Simulation summary

According to DFT-r2SCAN, Mg2Al3GaO8 (R-3m) has an E_f of -3.09 eV per atom.
At the DFT-r2SCAN level, the (11-20) surface of BaSrCu2Si2 (P-3m1) (8.2 Å thick film) shows an average distance from each atom to its closest neighbor of 2.602 Å, a film thickness measured between the outermost atomic centers of 6.680 Å and a smallest interatomic separation of 2.281 Å.